HSE12 run on Fe2CoSi (I-4m2) finished: calculated band gap = 0.00 eV
r2SCANh run on RbCd4P2As (R-3m), (0001) in-plane biaxial strain of +0.5% finished: calculated band gap = 0.69 eV
r2SCAN+rVV10 run on SrPtSb (P63/mmc) finished: calculated band gap = 0.00 eV
rMGGAC run on ordered AuBr0.5I0.5 (P-421m) finished: calculated band gap = 2.26 eV